First-principles data

Compound & Space group & Method & Threshold energy for strong absorption (10 per micrometer) [eV] & R(589 nm) [%] & Refractive index at 589 nm & Optical constant k at λ = 589 nm & Refractive index at 193 nm & Optical constant k at λ = 193 nm & experiment \\
\hline
Nb2O5 & Pnma & Hartree-Fock & 13.34 & 6.113 & 1.657 & 0.000 & 1.724 & 0.000 & Nb2O5 (B, C2/c): refractive index = 2.64 (at 632.8 nm) \\